DFT results

D8m pentatungsten trisilicide, dilute carbon-on-silicon substitution (C<sub>Si</sub>) by DFT (r2SCAN) -> ΔH<sub>sol</sub> at saturation 2.65 eV